First-principles data

formula, space group, case, method, remark, E_form [eV]
InGa3As3Sb, Amm2, "neutral v_{Ga} center (next to 2 As and 2 Sb), 32 atoms per supercell, pure elements as reference", DFT (r2SCAN), doubtful, 2.76